DFT results

Formula, Space group, Case, Theory, Remark, Result
ordered W0.5Mo0.5Al5, "P312, No. 149", "Si_{Al} (site 5 of 5), 1 out of 30", PBE, -, density of states within about 0.4 eV of the Fermi energy 0.208 states/eV per atom
FeAl2O4, Fd-3m, "Au substituting for Fe, 1 in 4", vdW-DF-C09, doubtful, density of states within about 0.4 eV of the Fermi energy 0.292 states/eV per atom; DOS spin polarization near EF -32.71 %
HfZrCO, "R3m, No. 160", "N_{O}, 1 out of 7", PBEsol, -, density of states within about 0.4 eV of the Fermi energy 0.282 states/eV per atom
TaNb2V3N6, "P-6m2, No. 187", "C_{N} (next to 3 Nb and 3 Ta), 16.7% C-doped", revPBE, -, density of states within about 0.4 eV of the Fermi energy 0.328 states/eV per atom
Hf2Ta2NbC5, "C2/m, No. 12", "B_{C} (next to 1 Hf, 2 Nb and 3 Ta), 1 out of 15", PBEsol, -, density of states within about 0.4 eV of the Fermi energy 0.284 states/eV per atom
Ti2Cu, "I4/mmm, No. 139", -, r2SCAN, -, density of states within about 0.4 eV of the Fermi energy 0.651 states/eV per atom
elemental cerium (Ce), "Fm-3m, No. 225", -, PW91, -, density of states within about 0.4 eV of the Fermi energy 2.653 states/eV per atom
ordered Pd2Ge0.5Si0.5, "P-6, No. 174", -, r2SCAN, -, density of states within about 0.4 eV of the Fermi energy 0.224 states/eV per atom
TaWS3Se, "P3m1, No. 156", "Sb_{Se}, 1 out of 4", r²SCAN+D3(BJ), -, density of states within about 0.4 eV of the Fermi energy 0.526 states/eV per atom
CuHfZr, C2/m, -, PBE, -, density of states within about 0.4 eV of the Fermi energy 0.981 states/eV per atom
NbMoS2Se2, P-6m2, -, LDA, doubtful, density of states within about 0.4 eV of the Fermi energy 0.418 states/eV per atom
CrHf2CN2, "P3m1, No. 156", "C_{N}^{0} (next to 6 Hf), supercell of 24 atoms", PBEsol, -, density of states within about 0.4 eV of the Fermi energy 0.260 states/eV per atom; DOS spin polarization near EF 0.56 %; total spin moment ms of the cell 8.925 μ_B; largest local magnetic moment (spin contribution) 1.916 μ_B
AuCu, "P-6m2, No. 187", -, r2SCAN, doubtful, density of states within about 0.4 eV of the Fermi energy 0.280 states/eV per atom
L12 LuGa3, -, -, PBEsol, doubtful, density of states within about 0.4 eV of the Fermi energy 0.320 states/eV per atom
CoNi4AlSi4, "Cmmm, No. 65", -, LDA, -, density of states within about 0.4 eV of the Fermi energy 0.371 states/eV per atom
antimony arsenide (SbAs), "C2/m, No. 12", -, revTPSS, -, density of states within about 0.4 eV of the Fermi energy 0.166 states/eV per atom
MnCoFe5Ni, "P4/mmm, No. 123", -, PBEsol, -, density of states within about 0.4 eV of the Fermi energy 1.224 states/eV per atom; DOS spin polarization near EF -5.72 %; largest local magnetic moment (spin contribution) 2.373 μ_B
Mn2AlAs, "P21, No. 4", "Si_{Al}, 25% Si-doped", PBEsol, "doubtful: the average over energy may be far from the value at the Fermi level itself, and can even change the other way", density of states within about 0.4 eV of the Fermi energy 0.671 states/eV per atom; DOS spin polarization near EF -16.23 %
delta3-molybdenum mononitride, -, "C_{i}^{0}, supercell of 32 atoms", revPBE, -, density of states within about 0.4 eV of the Fermi energy 0.419 states/eV per atom
NbTiO4, Cmmm, -, r2SCAN, "doubtful: the average over energy may be far from the value at the Fermi level itself, and can even change the other way", density of states within about 0.4 eV of the Fermi energy 0.454 states/eV per atom
NbPdSi, Pnma, "Ni substituting for Pd, 25% Ni", r2SCAN, -, density of states within about 0.4 eV of the Fermi energy 0.539 states/eV per atom
Si13C3, "Pm, No. 6", "Si_{i}^{0}, supercell of 32 atoms", PBE, -, density of states within about 0.4 eV of the Fermi energy 0.208 states/eV per atom
NbTi3O8, "Cmmm, No. 65", "In_{Ti} (site 1 of 2), 1 out of 6", PW91+U, doubtful, density of states within about 0.4 eV of the Fermi energy 0.201 states/eV per atom
TaSSe, P63mc, -, LDA, doubtful, density of states within about 0.4 eV of the Fermi energy 0.635 states/eV per atom